First-principles data

| formula | space group | theory | result |
|---|---|---|---|
| ordered Cd0.5Zn0.5SiAs2 | I-4, #82 | TPSS | hole effective mass (harmonic mean over directions) 0.173 m_e |
| ordered Cs0.5Rb0.5LiZnO2 | C222, #21 | PBEsol | electron band mass 0.32 m_e |
| SbS2 | C2/m | r2SCAN+D3(BJ) | V/N 23.2 Å3/atom |
| WRu5Al4 | P4/mmm | PBEsol | V/N 13.5 Å3/atom |